DFT results

amorphous SiO2 surface bearing 4.1 OH groups per nm², reaction O-H* + Hf(OiPr)4 → O-Hf(OiPr)3* + iPrOH (Hf(OiPr)4 = tetraisopropoxohafnium) at a full inhibitor layer of bis(dimethylamino)dimethylsilane (bound by SiMe2(NMe2)2 + H* → SiC4H12N* + C2H7N; 2.1 per nm²), less one molecule per cell,, 1.45 nm² cell, gas at 10 Pa / transition-state theory on ωB97M-V//r2SCAN+rVV10 (remark: not checked against measurements; one patch of a glass that a learned potential made; the reference layer relaxed to a lower form; the separated products may be too high; the slab has a lower form; with estimated vibrations) / Arrhenius activation energy for desorption of the gaseous product at 250 °C 0.93 eV / log10 k in s⁻¹ for the product desorption step at 250 °C 8.7
antipolar orthorhombic (Pbca) ZrO2 doped with 18.8 cat.% La, charge-compensated by oxygen vacancies on 4.69% of the O sites, stress-free, one quasi-random Zr26La6O61 cell / r2SCAN+rVV10 / average effective coordination number of La 7.1 / average bond length of La 2.440 Å / average effective coordination number of Zr 6.4 / average bond length of Zr 2.143 Å / average effective coordination number of O 3.2 / average bond length of O 2.164 Å
gas-phase dissociation W(NtBu)(NMe2) → W(NMe2) + NtBu / PBE0-D3(BJ)//ωB97X-D3(BJ) (remark: not checked against measurements; a ground state's spin is unsure) / dissociation energy at 0 K 5.40 eV
ZrCp(NMe2)3 adsorbed on bare Ge(100), with buckled dimers (p(2×2)), coverage 0.78 per nm², intact / r2SCAN+rVV10 / surface preparation energy (distortion to the adsorption geometry) 0.75 eV / deformation energy of the adsorbate 1.22 eV / interaction energy of the strained adsorbate and surface in the distortion/interaction analysis -4.03 eV / nonlocal dispersion contribution to the adsorption energy -0.94 eV
3-atom Au cluster on the Cu(111) surface, lowest form found, unreacted with the surface / r2SCAN+rVV10 (remark: this method missed its lab check) / Eb = [n E_adatom/slab − E_cluster/slab − (n − 1) E_slab]/n 0.13 eV / binding energy of one atom to the rest of the adsorbed cluster, relative to an isolated adatom (positive if bound) 0.32 eV / per-atom energy with the bulk metal as zero 0.23 eV / per-atom atomization energy of the supported cluster, to free atoms and the bare surface 3.59 eV
TaC (space group Fm-3m), interstitial fluorine, F takes a site of C and pushes that atom out, under 1 bar of F2, if no compound forms / r2SCAN meta-GGA (remark: not checked against measurements) / log10 of the equilibrium concentration of dissolved F in atoms per host atom at 100 °C -38.1 / log10 of the equilibrium concentration of dissolved F in atoms per host atom at 400 °C -22.5 / log10 of the equilibrium concentration of dissolved F in atoms per host atom at 800 °C -15.2
gaseous IrMeCl2, name: dichloro(methyl)iridium / ωB97M-V//ωB97X-D3(BJ) (remark: not checked against measurements) / first vertical ionization energy 9.45 eV / vertical EA 2.60 eV / EA (adiabatic) 2.83 eV / VDE (anion) 2.92 eV
the aqueous equilibrium [Au(H2O)4]³⁺ + C3H4N2 ⇌ [Au(C3H4N2)(H2O)3]³⁺ + H2O, ligand, in any protonation state: pyrazole / ωB97M-V/SMD//B3LYP-D4 with 12 explicit outer waters plus a DLPNO-CCSD(T) correction found without them (remark: the same calculation in ωB97M-V/SMD missed its lab check; the method's mean absolute error on like measurements is 2.3 log units) / binding constant expressed as log10 K at 25 °C 11.4
first intermediate in the aqueous cleavage of the Si-N bond of Si(NH2)2F-NHSiH3 (a cluster model of silicon nitride) by F⁻, 3 further explicit waters, etchant at 1 mol/L, associative path; at this point: adduct / ωB97M-V/SMD//B3LYP-D4 / Wiberg bond index of the Si–N bond to the leaving group 0.73 / IAO atomic charge at the Si centre 1.79 e / intrinsic atomic orbital (IAO) charge of the departing nitrogen -1.19 e / Si-O Wiberg bond order (new bond) 0.47
La-doped tetragonal (P42/nmc) ZrO2 with La on 6.25% of cation sites and compensating vacancies on 1.56% of O sites, clamped to the polar phase's (111) plane at +1% biaxial strain, in its own lowest orientation, one quasi-random Zr30La2O63 cell / r2SCAN+rVV10 (remark: not checked against measurements) / shortest axis of the pseudocubic unit cell 5.138 Å / length of the middle pseudocubic axis 5.138 Å / longest pseudocubic lattice constant 5.249 Å
wurtzite AlN (space group P63mc), As on Al's site, charge -3, spin 1/2, about C1 symmetry, nucleus: Al with 4 N at 1.86 to 1.90 Å, 4.8 Å from the atom with the most spin / DD-PBE0 on HSE06 geometries (remark: this charge is never the stable one) / ²⁷Al quadrupolar coupling constant -2.82 MHz / spin-up minus spin-down electron count in the atom's Voronoi cell 0.008 electrons
gas-phase reaction Al(C2H5)2(acac) → Al(C2H5)(acac) + C2H5, acac: acetylacetonate / a collision-limit estimate on ωB97M-V//PBE0-D3(BJ) with Lindemann falloff (remark: not checked against measurements) / lg(k_upper / s⁻¹) at 300 °C, 100 Pa of N2 -8.1
gaseous P(OEt)2, name: diethoxophosphorus / ωB97M-V without VV10//ωB97X-D3(BJ) / total dipole moment 2.27 D
amorphous multicomponent oxide with In, Ga and Zn cations in a mole ratio of 2:1:1, In atom (with a share of the trapped electrons; neighbours O at 2.23, 2.23, 2.23 and 2.25 Å; nearest metal Zn at 2.68 Å; 2.15 Å from the defect) at an O vacancy holding one H (charge -1; as H on metal; the missing O was bonded to 2 In and 2 Zn; nearest metals Zn at 1.5 Å, In at 2.1 Å, In at 2.2 Å, Zn at 2.4 Å and In at 3.4 Å) / HSE06 ΔSCF on r2SCAN geometries (remark: not checked against measurements; a learned potential made the glass; it may ionize in a larger cell; metals trap two of the electrons, and in HSE06 such forms are almost never as stable as charge +1; without the cell's charged background, about 0.2 eV higher per unit of positive charge) / In 3d XPS binding energy shift vs. the mean over In atoms in the defect-free film -0.59 eV
3C-SiC (space group F-43m), Cd on Si's site, charge +1, 3 unpaired electrons, no free-carrier scattering, 1e20 defects/cm³ / PBEsol (partly with r2SCAN force constants) + T-matrix and Boltzmann transport (remark: the same calculation in r2SCAN missed its lab check on dopants that give free carriers; leaves out scattering by the defect's spin or reorientation; from a small supercell, whose images affect the defect strongly; sensitive to a small gap between the defect's levels) / average mass-only phonon-defect scattering rate at 2 THz 0.89 ns⁻¹ / average mass-only phonon-defect scattering rate at 3 THz 7.3 ns⁻¹ / average mass-only phonon-defect scattering rate at 4 THz 56 ns⁻¹ / average mass-only phonon-defect scattering rate at 6 THz 260 ns⁻¹ / average mass-only phonon-defect scattering rate at 8 THz 76 ns⁻¹ / average mass-only phonon-defect scattering rate at 12 THz 61 ns⁻¹
the gas-phase dissociative ionization e⁻ + CH2ClCH2Cl → CH2ClCH2 + Cl⁺ + 2 e⁻, parent molecule: 1,2-dichloroethane / B2GP-PLYP-D3(BJ)//ωB97X-D3(BJ) (remark: this method's mean absolute error is over its lab check's limit) / 0 K thermochemical threshold energy 16.34 eV
amorphous In-Ga-Zn oxide (In:Ga:Zn = 1:1:2), O atom (bonded to 2 Ga and 1 Zn; 2.75 Å from the defect) at interstitial H (charge -1; as H on metal; nearest metals Ga at 1.6 Å, Zn at 2.1 Å, Ga at 2.6 Å, Zn at 2.7 Å and Ga at 3.1 Å) / LAK on r2SCAN geometries (remark: such values missed their lab check; a learned potential made the glass; usually not the lowest form at this charge) / ¹⁷O quadrupole coupling C_Q (eQV_zz/h) 4.81 MHz
gas-phase reaction GaH2(vinyl) → GaH + C2H4 / r2SCAN-D4//PBE0-D3(BJ) (remark: not checked against measurements) / Δ‡H at 298 K (one step) 235.0 kJ mol⁻¹
amorphous Ga-Zn-O with Ga:Zn = 1:1, O atom (neighbours Zn at 1.97 Å (which has 4 O), Ga at 1.99 Å (3 O), Ga at 2.01 Å (4 O), Zn at 2.11 Å (4 O); 4.8 Å from the defect) at an O vacancy holding one H (charge 0; as H on metal; the missing O was bonded to 2 Ga and 1 Zn; nearest metals Ga at 1.8 Å, Zn at 2.0 Å, Ga at 2.9 Å, Zn at 3.0 Å and Zn at 3.1 Å) / HSE06 on r2SCAN geometries (remark: not checked against measurements; a learned potential made the glass; this form is never the stable one in HSE06) / Fermi contact coupling A_iso of ¹⁷O -73.8 MHz / oxygen-17 principal hyperfine parameter A of smallest magnitude -62.4 MHz / intermediate-magnitude ¹⁷O A-tensor principal component -62.9 MHz / largest-magnitude principal value of the ¹⁷O hyperfine tensor -96.3 MHz
glassy InGaZnO4, O atom (neighbours Zn at 1.88 Å (which has 4 O), Zn at 1.89 Å (3 O), In at 2.18 Å (6 O); 2.64 Å from the defect) at interstitial H (charge -1; as H on metal; nearest metals Ga at 1.6 Å, Zn at 1.8 Å, Zn at 2.9 Å, Zn at 3.2 Å and Zn at 3.3 Å) / HSE06 ΔSCF on r2SCAN geometries (remark: not checked against measurements; a learned potential made the glass; the structure isn't a minimum in HSE06; usually not the lowest form at this charge; without the cell's charged background, about 0.2 eV higher per unit of positive charge) / O 1s XPS binding energy shift vs. the mean over O atoms in the defect-free film -0.87 eV
zinc blende AlN with Mg on 33.3% of the cation sites and Ta on 16.7% of the cation sites, stress-free, one quasi-random Al24Mg16Ta8N48 cell / r2SCAN+rVV10 / volume/cation 23.58 Å3
Hf-O bond breaking by HF(aq) plus H3O⁺(aq) in HfO2 modeled as a Hf(OH)3-OHf(OH)3 cluster, 3 further explicit waters, etchant at 1 mol/L, its parts already together, a path on which the metal first binds the new group / ωB97M-V/SMD//B3LYP-D4 (remark: this method missed its lab check; the change with temperature is unreliable; the metal has fewer neighbors than in many solids, so may react far more easily than its film; the metal may hold too few waters; ωB97M-V's barriers on metals are below measured ones; forms with a further bridge, which can be much lower, were left out) / Gibbs energy of activation at 80 °C taken as the largest increase from the reactants or any preceding minimum 68.4 kJ mol⁻¹ / log10 of the per-bond transition state theory rate in s⁻¹ at 80 °C with 1 M preformed etchant complex 2.7
the reaction MoHCp(CO)3(g) + 10 N2O(g) → Mo(s) + 5 CO2(g) + 3 CO(g) + 3 H2(g) + 10 N2(g) / r2SCAN+rVV10//rev-vdW-DF2 (remark: this method missed its lab check, putting depositions too far uphill) / electronic energy of reaction -21.04 eV / free energy of reaction, ΔGr, at 200 °C and a partial pressure of 1 bar for each gas -28.79 eV / free energy of reaction, ΔGr, at 300 °C and a partial pressure of 1 bar for each gas -30.19 eV / free energy of reaction, ΔGr, at 400 °C and a partial pressure of 1 bar for each gas -31.60 eV
Sb-doped Si3Ge (P-4m2, 1.5×10²¹ cm⁻³, 12.5% of Ge sites substituted), ordered alloy, periodic array of neutral dopants, at the undoped r2SCAN lattice, no spin-orbit coupling / TASK on r2SCAN geometries (remark: not checked against measurements) / ΔE_VBM (doped minus undoped, host cores aligned) -0.088 eV / fraction of spectral weight preserved at the valence band edge 99 % / Sb contribution to the valence band maximum 5.6 % / EC(doped) − EC(undoped) with the host cores aligned -0.271 eV / retained spectral weight at the conduction band minimum (CBM) 94 % / proportion of the CBM wavefunction residing on Sb 9.9 %
amorphous multicomponent oxide with In, Ga and Zn cations in a mole ratio of 1:3:6, Zn atom (neighbours O at 1.92, 1.98, 2.15, 2.22 and 2.30 Å; nearest metal Ga at 2.80 Å; 3.67 Å from the defect) at interstitial H (charge +1; as a hydroxyl; nearest metals Zn at 2.4 Å, Ga at 2.4 Å, Ga at 2.5 Å, Ga at 2.5 Å and Zn at 2.6 Å) / r2SCAN meta-GGA (remark: such values missed their lab check; a learned potential made the glass; includes a lasting rearrangement of the glass) / ⁶⁷Zn quadrupole coupling constant (C_Q) 17.3 MHz / quadrupolar asymmetry 0.58
gaseous ZrCpCl, name: chloro(cyclopentadienyl)zirconium / B2GP-PLYP-D3(BJ)//ωB97X-D3(BJ) (remark: the singlet is spin-contaminated, so the true gap is probably about twice this) / singlet–triplet splitting ΔEST (singlet minus triplet, no ZPE) 0.14 eV
cubic AlSb, interstitial tantalum, in the growth that favours it most, with chemical potentials relative to the elements of -0.37 eV for Ta / r2SCAN+rVV10 with HSE06 band edges (remark: a lower state may be missing; not checked against measurements) / defect formation energy ΔHD,q (q = +2, EF = EV) 2.14 eV / defect formation energy ΔHD,q (q = +1, EF = EV) 2.80 eV / defect formation energy ΔHD,q (q = 0, EF = EV) 3.86 eV / defect formation energy ΔHD,q (q = -1, EF = EV) 5.29 eV / defect formation energy at mid-gap 3.68 eV
MoCo2B4 (space group Immm), r2SCAN structure, axes a < b < c / r2SCAN + Boltzmann transport with a constant relaxation time (remark: this method missed its lab check on Hall coefficients for a constant mean free path; a component's sign depends on the scattering that is assumed) / ordinary Hall effect (OHE) coefficient in a weak a-axis magnetic field at 295 K (negative for electrons) -0.049 ×10⁻¹⁰ m³/C / ordinary RH at 295 K (H ∥ b, low-field limit, negative if electron-like) -0.990 ×10⁻¹⁰ m³/C / normal Hall coefficient at 295 K in a weak magnetic field parallel to c (negative for n-type conduction) 0.545 ×10⁻¹⁰ m³/C / direction-averaged initial slope dρ_H/dB of the ordinary Hall resistivity at 295 K (negative if electron-like) -0.165 ×10⁻¹⁰ m³/C
aqueous cleavage of the Si-N bond of SiCl(OH)2-NHSiH3 (a cluster model of nitride with leftover Cl) by HF, 3 further explicit waters, etchant at 1 mol/L, associative path / PBE0-D3(BJ)/SMD//B3LYP-D4 (remark: this method missed its lab check; the change with temperature is unreliable; ωB97M-V's Si-N barriers are far below those from measured etch rates) / lg(k/s⁻¹) per bond from Eyring theory at 80 °C and c(etchant) = 1 mol/L 4.7
(10-14) facet of NiCl2, reaction Ni* + 2 Cl* + Hacac(g) → Ni vacancy + NiCl(acac)(g) + HCl(g) at a top Ni atom (originally bonded to 5 Cl), 1.44 nm² cell / rev-vdW-DF2//r2SCAN+rVV10 (remark: r2SCAN+rVV10 missed its lab check on which materials etch) / ΔE_overall per atom removed 2.61 eV
Ru(0001) surface with a 1/4 ML p(2×2) oxygen adlayer in hcp hollow sites, N atom (bonded to 3 Si) of intact adsorbed trisilylamine, coverage 0.99 per nm² / r2SCAN ΔSCF on r2SCAN+rVV10 geometries (remark: not checked against measurements; at best metastable, as a reacted form is lower) / N 1s binding energy shift relative to N bonded to 3 Si in gas-phase SiH3(NSi2H6), with the work function of the adsorbate-free surface added -0.72 eV / N 1s BE shift due to initial-state effects, relative to N with bonds to 3 Si in SiH3(NSi2H6) vapor, with the adsorbate-free surface's WF added 1.50 eV / N 1s binding-energy shift due to final-state effects, relative to nitrogen bonded to 3 silicon atoms in gaseous SiH3(NSi2H6), after adding the work function of the surface without adsorbates -2.22 eV
Rh(111) (clean surface), Cl atom (bonded to 3 Rh of the surface) of reacted SiMe3Cl (split into C2H6Si (on Rh), CH3 (on Rh) and Cl (on Rh)), coverage 1.01 per nm² / PBEsol ΔSCF on r2SCAN+rVV10 geometries (remark: not checked against measurements; other products may be lower) / core-level Cl 2p3/2 binding-energy shift (relative to Cl bonded to Si in gaseous SiMe3Cl, after adding the adsorbate-free surface's work function) -1.35 eV